Simulation summary

At the PBEsol level, a B1 scandium monoantimonide(0 0 1) slab (film thickness 14.7 Å) (remark: doubtful: it includes the strain energy of another functional's geometry) shows a surface formation energy of 0.67 J m-2.
At the r2SCAN level, a MoTiGe₂Si₂(1 1 0) slab [F222, no. 22] (film thickness 4.2 Å) (remark: doubtful: it includes the strain energy of another functional's geometry) shows a surface formation energy of 1.27 J m-2.
According to r2SCAN, an Al₂InSb₃(1 0 0) slab [Imm2, no. 44] (film thickness 4.4 Å) has a surface formation energy of 0.48 J m-2.
At the AM05 level, the (0001) surface of In2O3 [P3121] (9.8 Å film) shows a surface formation energy of 1.38 J m-2.
According to PBEsol, the (010) surface of Cu2InAlO4 [C2/m] (7.6 Å film) has a surface formation energy of 0.96 J m-2.
At the PW91 level, the (010) surface of IrPtSi2 [P21/m] (3.6 Å film) (remark: doubtful: it includes the strain energy of another functional's geometry) shows a surface formation energy of 1.33 J m-2.
According to PBE, an A-type lutetium sesquioxide(0001) slab [P-3m1, no. 164] (film thickness 5.8 Å) has a surface formation energy of 0.75 J m-2.
At the PBE level, a SnMgS₂(1 1 0) slab [P4/mmm, no. 123] (film thickness 8.4 Å) shows a surface formation energy of 0.19 J m-2.
At the PBEsol level, the (10-10) face of CoAl (cobalt monoaluminide) [R-3m, no. 166] (film thickness 5.4 Å) shows a surface formation energy of 1.96 J m-2.
At the PBEsol level, an alpha-quartz silicon(IV) oxide(0001) slab [P3₂21, no. 154] (film thickness 7.3 Å) shows a surface formation energy of 2.39 J m-2. When SiO2 (quartz, P3121) is measured, the mean surface energy is 0.78 J/m² (powder).
At the SevenNet-0 (machine-learned potential) level, a Hg₂Mg(0 0 1) slab [I4/mmm, no. 139] (film thickness 8.8 Å) shows a surface formation energy of 0.26 J m-2.
At the PBE level, a zinc-blende copper monochloride(1 1 0) slab [F-43m, no. 216] (film thickness 13.1 Å) (remark: doubtful: it includes the strain energy of another functional's geometry) shows a surface formation energy of -0.23 J m-2.
At the MACE-MPA-0 (machine-learned potential) level, the (11-20) surface of Al2O3 [R3m] (9.0 Å film) shows a surface formation energy of 1.38 J m-2. As measured, Al2O3 (phase not stated) has a mean surface energy of 0.905 J/m² (face).
At the PBE level, a NbTiC(11-20) slab [P3m1, no. 156] (film thickness 7.6 Å) (remark: doubtful: it includes the strain energy of another functional's geometry) shows a surface formation energy of 2.72 J m-2.
According to revPBE, the (110) surface of MgNi2Sn [Fm-3m] (6.6 Å film) (remark: doubtful: it includes the strain energy of another functional's geometry) has a surface formation energy of 0.92 J m-2.
According to LDA, an ordered AlP₀.₂₅As₀.₅Sb₀.₂₅(0 1 0) slab [Cm, no. 8] (film thickness 8.1 Å) (remark: doubtful: it includes the strain energy of another functional's geometry) has a surface formation energy of 0.81 J m-2.
At the LDA+U level, a Th2S3-type dititanium trioxide(1 0 0) slab [Pnma, no. 62] (film thickness 11.7 Å) (remark: doubtful: it includes the strain energy of another functional's geometry) shows a surface formation energy of 2.15 J m-2.
At the EAM (force field) level, the (110) surface of Fe2CoNi [P4/mmm] (4.0 Å film) (remark: doubtful: the cells may differ in a second way, such as a distortion that only some of them made, so their differences needn't come from the stated change) shows a surface formation energy of 1.66 J m-2.
At the r2SCAN level, a Pd₂CaGe₂(1 0 0) slab [I4/mmm, no. 139] (film thickness 8.7 Å) (remark: doubtful: it includes the strain energy of another functional's geometry) shows a surface formation energy of 1.07 J m-2.
According to MACE-MPA-0 (machine-learned potential), an AlAu(0 0 1) slab [Pnma, no. 62] (film thickness 9.4 Å) has a surface formation energy of 1.00 J m-2.
At the rVV10 level, a rock-salt caesium chloride(0 0 1) slab (film thickness 7.1 Å) (remark: doubtful: it includes the strain energy of another functional's geometry) shows a surface formation energy of 0.17 J m-2.
According to PBE, a HgSbTe₂(11-20) slab [P-6m2, no. 187] (film thickness 10.3 Å) (remark: doubtful) has a surface formation energy of -0.01 J m-2.
At the WC level, the (10-10) face of CdS (cadmium monosulfide) [P6₃mc, no. 186] (film thickness 10.9 Å) shows a surface formation energy of 0.51 J m-2.
At the PBEsol level, the (11-20) surface of PtCoSi4 [R-3m] (5.8 Å film) shows a surface formation energy of 1.63 J m-2.